DFT (r2SCAN) predicts that Si on the Hf site paired with Si on the Hf site in monoclinic hafnium oxide (charge +1, C1 symmetry, atom: the defect's Si with the longer distance to its nearest O, with 5 O as neighbours) has a largest wavenumber from the one-atom partial Hessian (rest of the lattice frozen) of 552 cm⁻¹, a middle principal Einstein frequency of the atom with the rest of the lattice held fixed of 493 cm⁻¹ and a ν̃_E (softest axis, all other atoms fixed) of 427 cm⁻¹. r2SCAN+rVV10 gives the reaction O-H* + Si2Cl6 + H2O → O-Si(SiCl3)Cl2* + HCl + H2O (first ligand exchange; SiCl3 = trichlorosilyl) on α-cristobalite SiO2(101) slab with 4.9 single Si–OH groups per square nanometer of surface (computational cell spanning 1.63 nm^2) a theoretical thin-slab band gap with surface states for the starting surface of 6.71 eV and a theoretical thin-slab band gap with surface states for the product surface after any gaseous product has desorbed of 6.13 eV.